Formula & Space group & Functional & Bulk modulus [GPa] \\
\hline
TiMoC & Cm & DFT (PBEsol) & 255 \\
Be$_2$Cd$_2$STe$_3$ & Pmm2 & PET-MAD-S 1.6 (machine-learned potential) & 51 \\